Simulation summary

When a neutral vacancy on the La sublattice in La2Cr2CSi2 [I4/mmm] (35-atom supercell, referenced to the pure elements) is calculated with hybrid DFT (HSE06) (remark: doubtful: it includes the strain energy of another functional's geometry), the formation energy is 3.21 eV.

We ran vdW-DF2 on neutral antisite Zn on the In sublattice (2-fold site) in Rh2ZnIn5 [P4_2/m] (32-atom supercell, referenced to the pure elements) (remark: doubtful: it includes the strain energy of another functional's geometry) and found that its formation energy is -1.10 eV.